crystal & symmetry & method & remark & AgNi$_4$Sn–AgAu$_4$Sn mixing energy (F-43m endmembers as reference) [meV atom⁻¹] \\
\hline
rhombohedral AgNi$_3$AuSn & #160 & DFT-HSE06 & doubtful: the cell and its end members may not have kept one structure & 25.64 \\